r2SCAN meta-GGA gives Hf2VFeAl2 (space group Cmcm) a largest atomic moment of 2.47 μB, a magnetisation of 0.03 T and a size of the spin polarisation at Fermi level of 1 %. PET-OMat, by classical dynamics at 300 K predicts that TiMn$_{2}$Al$_{5}$ intermetallic (space group No. 139) (temperature: 1600) has a linear thermal expansion at 300 K in dynamics under a universal potential of 13.2 10⁻⁶/K. r2SCAN meta-GGA gives TiVI$_{6}$ (titanium vanadium iodide) (space group No. 146) a volume of 37.5 Å³/atom. r2SCAN meta-GGA gives HoNbB$_{4}$ (holmium niobium boride) (space group No. 191) a density of 8.09 g/cm³, an energy above competing phases of -91 meV/atom and a states at Fermi level of 0.16 per eV per atom. r2SCAN meta-GGA gives the (211) facet of Cu$_{5}$Sn$_{7}$ intermetallic (space group No. 107) (remark: perhaps lowered by a distortion) a surface energy of 0.43 J/m2. HSE06 hybrid DFT gives nickel tantalate (NiTa$_{2}$O$_{6}$) (space group No. 136) a calculated band gap of 4.44 eV. r2SCAN meta-GGA predicts that scandium orthotantalate (ScTaO$_{4}$) (space group No. 109) has an energy of formation of -3.45 eV/atom. r2SCAN+rVV10 predicts that ordered Cd$_{0.5}$Zn$_{0.5}$Se (space group No. 122) has an energy of formation of -0.77 eV/atom. r2SCAN meta-GGA gives the (121) facet of ordered Mg$_{0.8}$Cd$_{0.2}$Te (space group No. 82) a surface energy of 0.50 J/m2. r2SCAN meta-GGA predicts that quaternary Heusler MnFeCoGa (space group F-43m) has a shear modulus of 58 GPa and a Young's modulus of 153 GPa. r2SCAN meta-GGA predicts that CdZnO2 (space group R-3m) has a volume of 15.1 Å³/atom. r2SCAN meta-GGA predicts that rutile (titanium(IV) oxide) has a density of 4.25 g/cm³, an energy above competing phases of 14 meV/atom and a cohesive energy of 6.77 eV/atom. As measured, it has a density of 4.23 g/cm³ (rutile, natural mineral) and a cohesive energy of 6.6 eV per atom (rutile). r2SCAN meta-GGA predicts that the (001) facet of Pd$_{4}$Au$_{3}$Al intermetallic (space group No. 139) has a surface energy of 1.46 J/m2. r2SCAN meta-GGA predicts that the fluorine interstitial (F$_{\mathrm{i}}$) in Fe$_{4}$Pt intermetallic (space group No. 87) has a volume that one added F atom takes up of 14.5 Å³ and a change of the cell's net moment with one F atom added of 0.88 μB. HSE06 hybrid DFT predicts that LuAsSe (space group Pnma) has a calculated band gap of 0.00 eV. r2SCAN+rVV10 gives the (201) facet of Mn$_{2}$VO$_{5}$ (manganese vanadium oxide) (space group No. 62) a surface energy of 0.97 J/m2. r2SCAN+D4 predicts that Ti$_{2}$SbTe$_{2}$ (space group No. 166) has a volume of 25.5 Å³/atom. r2SCAN meta-GGA gives LaNi$_{4}$Al intermetallic (space group No. 65) a volume of 14.6 Å³/atom. r2SCAN meta-GGA gives the (20-21) surface of Ir2Sn3 (space group P63/mmc) a surface energy of 1.18 J/m2. r2SCAN meta-GGA gives Hf$_{6}$Sr$_{24}$O$_{35}$S (space group No. 1) a density of 5.94 g/cm³, an energy above competing phases of 92 meV/atom and a cohesive energy of 5.96 eV/atom. G0W0 from r2SCAN predicts that Ge$_{3}$TeSe$_{2}$ (space group No. 156) has a calculated band gap by G0W0 of 0.76 eV. r2SCAN+rVV10 predicts that Li$_{2}$BaMg$_{2}$Si$_{2}$ (lithium barium magnesium silicide) (space group No. 166) has a density of 2.72 g/cm³, an energy above competing phases of -5 meV/atom, a cohesive energy of 3.05 eV/atom and a states at Fermi level of 0.07 per eV per atom. r2SCAN meta-GGA predicts that Tb$_{2}$Ir$_{2}$Ga intermetallic (space group No. 15) has an energy of formation of -0.97 eV/atom. r2SCAN meta-GGA predicts that Nb$_{2}$Mo$_{2}$AlC$_{3}$ (niobium molybdenum aluminum carbide) (space group No. 194) has a density of 7.33 g/cm³, an energy above competing phases of 29 meV/atom, a cohesive energy of 6.74 eV/atom and a states at Fermi level of 0.48 per eV per atom. r2SCAN meta-GGA predicts that the (100) facet of FeCo$_{3}$Ge (iron cobalt germanide) (space group No. 63) has a work function of 4.68 eV. r2SCAN meta-GGA predicts that the (211) facet of VRh$_{4}$Pt$_{4}$ intermetallic (space group No. 139) has a work function of 4.79 eV. r2SCAN+rVV10 gives Y$_{4}$C$_{5}$ (yttrium carbide) (space group No. 55) a volume of 16.0 Å³/atom. r2SCAN meta-GGA gives Fe$_{2}$Co$_{3}$Si (iron cobalt silicide) (space group No. 65) a density of 7.85 g/cm³, an energy above competing phases of 43 meV/atom, a cohesive energy of 5.00 eV/atom and a states at Fermi level of 0.29 per eV per atom. r2SCAN meta-GGA predicts that Ni$_{21}$In$_{2}$P$_{6}$ (nickel indium phosphide) (space group No. 225) has a net moment of 0.00 μB/atom. r2SCAN meta-GGA predicts that FeB-type hafnium monosilicide has a bulk modulus of 159 GPa. r2SCAN meta-GGA gives Sc2ZrAg (space group P4/mmm) a bulk modulus of 78 GPa. BEEF-vdW, on RPBE's structures gives the (31$\bar{3}$) facet of Ru$_{5}$Ir$_{7}$ intermetallic (space group No. 8) an adsorption energy of H by BEEF-vdW of -0.42 eV, an adsorption energy of S by BEEF-vdW of -2.43 eV and an adsorption energy of H less that of S by BEEF-vdW of 2.01 eV.